Calculations on the exchange reaction SiF₄(g) + Si₂H₆(g) → SiHF₃(g) + SiH₃SiH₂F(g) with CCSD(T)//ωB97X-D3(BJ) (remark: not checked against measurements) yield a ΔH_rxn at 298 K of 30.1 kJ mol⁻¹. Calculations on N₂ on the silanol-free α-quartz SiO₂(0001) surface terminated by Si–O–Si bridges (intact molecule, surface coverage 0.70 nm^-2) with HSE06-D3//r2SCAN+rVV10 (remark: not checked against measurements) yield a binding energy to the surface (negative if bound) of -0.14 eV. Calculations on OSiO* → SiO* + O* on Mo(110) with optB88-vdW//rev-vdW-DF2 (remark: not checked against measurements) yield a surface reaction energy ΔE, each adsorbate in its own cell of -0.51 eV. Calculations on OsY₃ in #62 (r²SCAN geometry, c < a < b setting) with PBEsol yield a ⟨v_F⟩ of 2.41 ×10⁵ m/s. Calculations on the reaction Rh(acac)(cod)(g) + 25/2 H2(g) → Rh(s) + 2 CO(g) + 11 CH4(g) (acac: acetylacetonate, cod: 1,5-cyclooctadiene) with CCSD(T) with measured sublimation enthalpies yield a ΔH_r at 298 K of -8.12 eV. Calculations on the gas-phase ion-pair formation e⁻ + ZnO → Zn⁺ + O⁻ + e⁻ with B2GP-PLYP-D3(BJ)//ωB97X-D3(BJ) (remark: not checked against measurements; the neutral has a lower form) yield a thermodynamic threshold energy at 0 K of 8.97 eV. Calculations on the reaction cyclo[C(CH2CH3)CH2CH2CH2CH2]* → cyclo[C(CH2CH3)CH2CH2CH2CH]* + H* on Ni/Si-terminated NiSi(010) (axes b < a < c) with optB88-vdW//rev-vdW-DF2 (remark: not checked against measurements) yield a surface reaction energy ΔE, each adsorbate in its own cell of -0.57 eV. Calculations on gaseous Zn(dmae) (name: (2-dimethylaminoethoxo)zinc) with ωB97M-V//ωB97X-D3(BJ) (remark: not checked against measurements) yield a first vertical ionization energy of 6.93 eV, an electron affinity (vertical) of 0.68 eV, an EA (adiabatic, to the rearranged anion) of 1.27 eV and a VDE of the anion after isomerisation of 2.11 eV.